Simulation summary

Rh2O3 (space group R-3c) / BEEF-vdW / ΔHf: -0.66 eV/atom [measured: Rh2O3 (phase not stated): formation enthalpy -383 kJ/mol (298 K)]